Simulation summary

* CdSbP in #156: rVV10 softest optical mode frequency at q = 0 (negative if unstable) 78.50 cm⁻¹
* GaSc2Y3N6 in #123: HSE12 softest optical mode frequency at q = 0 (negative if unstable) -265.6 cm⁻¹